First-principles data

With r²SCAN+U, we obtain for O24P6Sb3W [R3] a μ_0M_s of 0.024 T.
With DFT-r2SCAN, we obtain for Al9CaPt [P63/mmc] a R(450 nm) of 70 %, a R(550 nm) of 67 %, a R(633 nm) of 67 % and a R(650 nm) of 67 %.
Calculations on As3Ni4SbY2 [P-4m2] with DFT-r2SCAN yield a R(450 nm) of 47 %, a R(550 nm) of 50 %, a R(633 nm) of 49 % and a R(650 nm) of 49 %.
Calculations on Cl8K3Na3Sc [R-3m] with r²SCAN+rVV10 yield a DOS effective mass m_d* of the conduction band of 7.6 m0, a N_c at 300 K of 5.3e+20 per cm³, an energy distance to the next-lowest conduction band with the same spin orientation of 0.00 eV, a hole effective mass m_h* of 29 m0, a hole DOS effective mass of 10 m0 and an effective density of states at the valence band edge at 300 K of 8.1e+20 per cm³.
With DFT-r2SCAN, we obtain for GaZn2 [I4/mmm] an imaginary dielectric function ε_2 (interband only) at 3 eV of 16 and an imaginary dielectric function ε_2 (interband only) at 5 eV of 2.1.
With r²SCAN+rVV10, we obtain for C11H14N4O5 [P-1] a C 2p orbital occupancy per atom of 2.5, an occupied C 2p band centre relative to the VBM of -5.44 eV, a H 1s orbital occupancy per atom of 0.6, an occupied H 1s band centre relative to the VBM of -5.63 eV, an O 2p orbital occupancy per atom of 4.7 and an occupied O 2p band centre relative to the VBM of -3.11 eV.
Calculations on Cu4YZr [P4/mmm] with DFT-r2SCAN yield an Y 4d PDOS at E_F (states/eV/Y atom) of 0.42, a Zr 4d PDOS at E_F (states/eV/Zr atom) of 0.71 and a Cu 3d PDOS at E_F (states/eV/Cu atom) of 0.049.
With DFT-r2SCAN, we obtain for In3La2Si2 [C2/m] a d_NN(Si–Si) of 2.34 Å, a nearest-neighbour bond length d(In–Si) of 2.89 Å and a nearest-neighbour bond length d(La–Si) of 3.14 Å.
Calculations on Fe2NiSi [P4/mmm] with DFT-r2SCAN yield a μ_Fe of 2.59 μB, a μ_Ni of 0.28 μB and a μ_Si of -0.12 μB.
With DFT-r2SCAN, we obtain for CoIn3Sc3Sn2 [P-62m] an average Bader volume per Sc atom of 13.1 Å³, an average Bader volume per Co atom of 18.0 Å³, an average Bader volume per In atom of 23.3 Å³ and an average Bader volume per Sn atom of 33.2 Å³.
Calculations on AmO5Ra4 [I4] with DFT-r2SCAN yield an average Bader volume per Ra atom of 28.6 Å³, an average Bader volume per Am atom of 22.8 Å³ and an average Bader volume per O atom of 17.0 Å³.
Calculations on Al12MgSc3 [P4/mmm] with DFT-r2SCAN yield a mean ε2 over 800–2500 nm (interband only, no Drude term) of 33.